| Crystal | Symmetry | Method | Result |
|---|---|---|---|
| triclinic La<sub>36</sub>Mo<sub>5</sub>SeO<sub>72</sub> | No. 2 | r2SCAN | magnetic moment 0.00 μB/atom |
| Ti4MoCo3 | P4/mmm | r2SCAN | formation energy -0.30 eV/atom |